When As2 Cr1 K3 O8 (space group P-3m1) is calculated with r²SCAN+U, the m*_DOS (electrons) is 4.4 m₀, the N_c at 300 K is 2.3e+20 per cm³, the CB1–CB2 separation within the CBM spin channel is 0.24 eV, the hole effective mass is 4.8 m₀, the density of states effective mass of holes is 10 m₀ and the valence-band effective DOS at 300 K is 7.9e+20 per cm³.

When Ni5 Pt7 (space group Cmmm) is calculated with r2SCAN, the density of states at the Fermi level with spin-orbit coupling is 1.06 per eV per atom and the cohesive energy per atom with spin-orbit coupling (SOC) is 4.98 eV per atom.

We ran r2SCAN on Eu1 Li1 O6 Sr1 Te1 (space group Pc) and found that its magnetization M is 0.60 μ_B/atom.

We ran r²SCAN+rVV10 on C18H30N4S2 (space group P-1) and found that its mean net atomic charge of C from Bader analysis is 0.22 e, its mean net atomic charge of H from Bader analysis is 0.03 e, its mean net atomic charge of N from Bader analysis is -1.28 e and its mean net atomic charge of S from Bader analysis is 0.09 e.

When CaGeN2 (space group Pna21) is calculated with r2SCAN, the nearest-neighbour Ge–N distance is 1.86 Å and the nearest-neighbour Ca–N distance is 2.36 Å.

When Ca2Ga3Ge (space group Pmm2) is calculated with r2SCAN, the Ge 4p electron count per atom (filled states) is 3.3 and the germanium 4p band centre (filled states only, Fermi level at zero) is -3.04 eV.

When Fe1 O12 Pu3 Rb2 (space group C2/m) is calculated with r2SCAN, the magnetization M is 0.56 μ_B/atom.

We ran r²SCAN shifted to the HSE06 gap on Bi3 Br2 K1 O4 (space group Amm2) and found that its refractive index n_a at 589 nm is 2.32, its refractive index n along [010] at λ = 589 nm is 2.33 and its real part of the refractive index for E ∥ c at 589 nm is 2.16.